{"compound": "trigonal NbW3Se6Te2", "space_group": "P3m1, No. 156", "system": "Bi_Te defect (site 1 of 2), substitution level 1/6", "method": "PET-OMAD-S (machine-learned potential)", "remark": "doubtful: it includes the strain energy of another functional's geometry", "energy of substitution [eV]": 0.91}
{"compound": "orthorhombic Mg5Zn2In", "space_group": "Fmmm, No. 69", "system": "V_Mg^× defect (4-fold site), supercell size: 32 atoms", "method": "vdW-DF", "density of electronic states g(E) within roughly 0.4 eV on either side of the Fermi level [states/eV per atom]": 0.373}
{"compound": "tetragonal ordered CaSe0.8Te0.2", "space_group": "I4/m, No. 87", "system": "(001)-oriented surface, 11.9 Å slab", "method": "r2SCAN", "E_surf [J m-2]": 0.40}
{"compound": "MgAgF4", "space_group": "P21/c", "system": "neutral O interstitial, 24-atom cell, from the pure elements", "method": "PBEsol", "formation enthalpy [eV]": 2.14}
{"compound": "monoclinic ordered Ga2Se1.5Te1.5", "space_group": "Cm, No. 8", "system": "(010)-oriented surface, 6.1 Å slab", "method": "WC", "IP [eV]": 5.25}
{"compound": "tetragonal ScPd2Ni", "space_group": "P4/mmm, No. 123", "system": "Pd_Ni^× defect, vs. pure elements, 32 atoms/cell", "method": "PBEsol", "formation enthalpy [eV]": -0.63}
{"compound": "Au4InSnSb2", "space_group": "I4/mmm", "system": "(100) surface, 14.1 Å film", "method": "MS-B86bl", "E_vac − E_F [eV]": 4.38}
{"compound": "monoclinic Pb7S3SeTe3", "space_group": "Cm, No. 8", "system": "Bi_Pb defect (site 4 of 7), substitution level 1/21", "method": "HSE06", "remark": "doubtful: it includes the strain energy of another functional's geometry", "energy of substitution [eV]": 1.23}
{"compound": "tetragonal VCrFe5", "space_group": "I4mm, No. 107", "method": "MACE-MPA-0 (machine-learned potential)", "alloy formation enthalpy from the I4/mmm parent compounds Cr2Fe5 and V2Fe5 [meV/atom]": 0.137}
{"compound": "tetragonal Y6ZnGeN8", "space_group": "P-42m, No. 111", "system": "V_N^× defect (next to 1 Ge), supercell size: 32 atoms", "method": "LC-ωPBE", "theoretical energy gap between occupied and unoccupied states [eV]": 4.987, "total spin moment per cell [Bohr magnetons]": 1, "maximum site-projected spin moment [Bohr magnetons]": 0.068}
{"compound": "orthorhombic K2AuSb", "space_group": "Cmcm, No. 63", "system": "K_i^× defect, supercell size: 32 atoms", "method": "r2SCAN", "displacement d_max of the most displaced host atom [Å]": 0.817}
{"compound": "Sn3PtS8", "space_group": "P2/m", "method": "SevenNet-l3i5+D3(BJ) (machine-learned potential)", "G_VRH [GPa]": 22.67, "VRH-averaged elastic modulus E [GPa]": 57.39, "Hill-averaged Poisson ratio": 0.266}
{"compound": "orthorhombic Mg2GeO4", "space_group": "Pbam, No. 55", "system": "(010)-oriented surface, 18.0 Å slab", "method": "PBEsol", "IP [eV]": 6.44}
{"compound": "tetragonal La2ZnIn", "space_group": "P4/mmm, No. 123", "system": "V_In^× defect, supercell size: 32 atoms", "method": "PBEsol", "density of electronic states g(E) within roughly 0.4 eV on either side of the Fermi level [states/eV per atom]": 0.929}
{"compound": "MgZrAg", "system": "(110) film, about 12 Å thick (on the ordered crystal's own axes)", "method": "PBEsol", "theoretical band gap E_g [eV]": 0.00}
{"compound": "tetragonal Ru2CoNi3Al6", "space_group": "P4mm, No. 99", "method": "r2SCAN", "lattice parameter a [Å]": 2.948, "c [Å]": 16.91}